Calculated properties

* orthorhombic lithium lanthanum orthosilicate in Pna2<sub>1</sub>, No. 33: HSE06 hybrid DFT theoretical band gap 6.43 eV
* alpha-boron suboxide: r2SCAN meta-GGA formation energy -0.75 eV/atom
* triclinic Sr<sub>2</sub>NiRhO<sub>6</sub> (strontium nickel rhodium oxide) in P1, No. 1: r2SCAN meta-GGA volume 11.8 Å³/atom
* monoclinic MnCoP<sub>8</sub> (manganese cobalt phosphide) in C2, No. 5: r²SCAN+rVV10 net magnetic moment 0.00 μB/atom
* orthorhombic CaPuF<sub>6</sub> (calcium plutonium fluoride) in Amm2, No. 38: r2SCAN meta-GGA volume 12.5 Å³/atom
* LiPO3 in C2/c: G₀W₀@r²SCAN, before the exciton theoretical band gap by G0W0, before the exciton 9.94 eV
* NaV7O8 in Fmm2: r2SCAN meta-GGA net magnetic moment 0.00 μB/atom
* tetragonal TiSn<sub>2</sub>O<sub>4</sub> (titanium tin oxide) in P4<sub>2</sub>/mbc, No. 135: r²SCAN+rVV10 formation energy -2.26 eV/atom